Computed values

Formula, Symmetry, Functional, Result
CaAgBi, Pnma, r²SCAN+rVV10, cell volume per atom 26.1 Å³/atom
Sr3LaMn2W2O12, P2_1, r²SCAN+U, electron effective mass m* 1.40 m0
CsRbHfO3, C2/c, r2SCAN meta-GGA, absolute value of eQV_zz/h at the rubidium nucleus 17.6 MHz; highest nuclear quadrupole resonance frequency of rubidium 9.80 MHz; principal component of the electric field gradient at the hafnium site -13.7 ×10²¹ V/m²; EFG asymmetry (Hf) 0.07; absolute value of eQV_zz/h at the hafnium nucleus 1116 MHz; highest nuclear quadrupole resonance frequency of hafnium 239 MHz
orthorhombic Sr2VO4, -, r²SCAN+U, ⟨q_Bader⟩(Sr) 1.61 e; ⟨q_Bader⟩(V) 2.06 e; ⟨q_Bader⟩(O) -1.32 e